{"formula": "cubic Al4AgCo3", "sg": "Im-3m", "xc": "DFT-PBEsol", "magnetic moment [μB per atom]": 0.16}
{"formula": "orthorhombic FeRuLa2Si4", "sg": "Amm2", "case": "(010) slab, 8.4 Å film", "xc": "DFT-PBEsol", "magnetic moment [μB per atom]": 0.09}
{"formula": "trigonal Sm6O6TeS2", "sg": "P-31m", "xc": "DFT (r2SCAN)", "magnetic moment [μB per atom]": 2.00}
{"formula": "CaRuO3", "sg": "Pnma", "xc": "DFT (r2SCAN)", "magnetic moment [μB per atom]": 0.40}
{"formula": "PrAsO4", "sg": "I41/a", "case": "(001) surface, 5.7 Å film", "xc": "DFT-PBEsol", "magnetic moment [μB per atom]": 0.33}
{"formula": "cubic RuTlCs2F6", "sg": "Fm-3m", "case": "(110) slab, 9.8 Å film", "xc": "r2SCAN+D3(BJ)-ATM", "magnetic moment [μB per atom]": 0.10}
{"formula": "Gd2O3", "case": "(11-20)-oriented film, about 7 Å thick, with La for the outermost Gd", "xc": "DFT-PBEsol", "magnetic moment [μB per atom]": 1.40}
{"formula": "tetragonal Ni4Ir", "sg": "I4/m", "xc": "DFT (LDA)", "remark": "doubtful: the smearing may have much effect on the result", "magnetic moment [μB per atom]": 0.00}